DFT (r2SCAN) gives the rubidium calcium hafnium oxide Rb2CaHf3O8 [R-3m, no. 166] a net spin moment of 0.00 μB/atom. DFT (r2SCAN) predicts that CsPaN2 [I-42d] has a net spin moment of 0.00 μB/atom. DFT (r2SCAN) gives VW3B2 [Cm] a net spin moment of 0.00 μB/atom. DFT (r2SCAN) predicts that V2W2Ru [I4/mmm] has a net spin moment of 0.00 μB/atom. DFT (r2SCAN) predicts that Al4Zn4CdMg3Na4S16 [I-4, no. 82] has a net spin moment of 0.00 μB/atom. r2SCAN+rVV10 gives Ti3CN [R3m, no. 160] (remark: the magnetic order is undecided) a net spin moment of 0.10 μB/atom. DFT (r2SCAN) gives ThNi2RuBe2 intermetallic [Cmmm, no. 65] a net spin moment of 0.00 μB/atom. DFT (r2SCAN) gives TiTa2GeCN [P63mc] a net spin moment of 0.00 μB/atom. DFT (r2SCAN) predicts that the titanium tin oxide Ti7SnO [P3m1, no. 156] has a net spin moment of 0.00 μB/atom. DFT (r2SCAN) predicts that the tantalum nickel boride Ta8Ni7B6 [R-3, no. 148] (remark: the magnetic order is undecided) has a net spin moment of 0.14 μB/atom. r2SCAN+rVV10 gives Cd9O2S7 [P21, no. 4] a net spin moment of 0.00 μB/atom. DFT (r2SCAN) gives the titanium tantalum carbide Ti3Ta5C4 [R3m, no. 160] (remark: the magnetic order is undecided) a net spin moment of 0.00 μB/atom. r2SCAN+rVV10 gives Al2Hg4GeTe5Br8 [I-4, no. 82] a net spin moment of 0.00 μB/atom. DFT (r2SCAN) predicts that NdPtAl3 intermetallic [I4mm, no. 107] (remark: 4f moments left out) has a net spin moment of 0.00 μB/atom. DFT (PBEsol) gives CdO [Fm-3m] a net spin moment of 0.00 μB/atom. DFT (r2SCAN) gives the yttrium hafnium nitride Y4HfN5 [I4/m, no. 87] a net spin moment of 0.00 μB/atom. DFT (r2SCAN) gives Li4TeO5 [P-1, no. 2] a net spin moment of 0.00 μB/atom. DFT (r2SCAN) predicts that HoPtAl2 intermetallic [Cmcm, no. 63] (remark: 4f moments left out) has a net spin moment of 0.00 μB/atom. DFT (r2SCAN) gives LiKSi4N6 [Cm, no. 8] a net spin moment of 0.00 μB/atom. DFT (r2SCAN) gives the scandium copper oxide Sc3CuO [Pm-3m, no. 221] a net spin moment of 0.00 μB/atom. DFT (r2SCAN) gives Ta6AuIn [P4/mmm] a net spin moment of 0.00 μB/atom. DFT (r2SCAN) gives ThCr2Si2-type Ir2YSi2 a net spin moment of 0.00 μB/atom. DFT (r2SCAN) gives HfRuRh2In2 intermetallic [Cmmm, no. 65] a net spin moment of 0.00 μB/atom.